First-principles data

Crystal; Space group; System; Method; EA [eV]
Sr2ZnPAs(110) surface; No. 36; slab thickness = 4.1 Å; HSE06 hybrid DFT; 1.90